Crystal & Symmetry & System & Functional & Remark & Result \\
\hline
CsRh$_2$As$_2$ & I4/mmm & cell and coordinates from the r²SCAN meta-GGA & r²SCAN & - & ⟨v$_F$⟩ 5.98 ×10⁵ m/s \\
SnSe$_2$ bilayer with antiparallel layers shifting laterally from AbC AcB to AbC BaC stacking order & - & with +2% biaxial strain applied, stacking notation starts at the bottom, capitals mark anions & LDA & not checked against measurements & monolayer 2D elastic constant C11 57.2 N/m; monolayer 2D elastic constant C12 12.5 N/m \\
gas-phase reaction TiCp(OEt)3 → TiCp(OEt)2 + OEt & - & - & ωB97M(2)//PBE0-D3(BJ) & not checked against measurements & DH_298 (bond dissociation enthalpy) 359.4 kJ/mol \\
AlN(0001), with OH on three in four of the top Al atoms and H2O on the rest & - & Cl atom (in Cl3Hf; bonded to Hf; accepting an H bond from O; one of 3 alike) of reacted HfCl4 (split into Cl3Hf (on O) and Cl (with no bond to the surface)), coverage 1.00 per nm² & PBEsol ΔSCF on r2SCAN+rVV10 geometries & its lab check passed, but had no case like this; the slab has an unscreened polarization field; the surface is metastable, as it has a lower form; the slab's own field lowers the top's lines by roughly 0.55 eV against the substrate's; other products may be lower & Cl 2p3/2 XPS peak position on a binding-energy scale zeroed at the adsorbate-free surface's vacuum level and calibrated with one measured line 203.20 eV \\